First-principles data

BaSnIr2O6 [P63/m, No. 176], temperature: 300; Boltzmann equation in the hybrid HSE06; orientationally averaged κph at T = 300 K from the BTE with HSE06 force constants 17.65 W/(m K); HSE06 lattice thermal conductivity along the least conductive direction at 300 K 5.22 W/(m K); κL,max/κL,min (HSE06, 300 K) 4.6; mean fractional phonon linewidth ⟨Γ/ω⟩ at T = 300 K from HSE06 0.7 %; relative coherence contribution to the lattice thermal conductivity at 300 K (BTE, HSE06) 2.13 %
brannerite-type magnesium metavanadate; r2SCAN+U; enthalpy of formation -2.54 eV/atom; vs measured: formation enthalpy = -2200.5 kJ/mol (298 K)
Lu2WO6 [P2/c, No. 13]; HSE06; calculated smallest direct band-gap energy Eg,dir 4.75 eV; calculated SOC-corrected band gap 4.66 eV
Ti5Ni4CuGaGe4 [R3m, No. 160], temperature: 300; r2SCAN; c-axis lattice thermal conductivity at 300 K from the Boltzmann transport equation with r2SCAN 16.73 W/(m K); r2SCAN isotope effect P = (κ_pure − κ_nat)/κ_nat on the lattice thermal conductivity at 300 K 8.0 %
NaPb2LaSnSe5 [Cm, No. 8], gap: HSE06, wavelength: 365, period: 100, width: 30, height: 150; r2SCAN with the gap of HSE06, with independent particles; film refractive index at 365 nm 3.83; thin-film extinction coefficient (k) at λ = 365 nm 2.27
ZnBeO2 [I-42d]; r2SCAN; volume 9.0 A^3/atom
BaPd3Au2 [P6/mmm, No. 191]; r2SCAN; volume 20.5 A^3/atom
AlGe2Si2As [Pmn21, No. 31]; r2SCAN+rVV10; modulus of rigidity (G) 56 GPa; elastic modulus (E) 137 GPa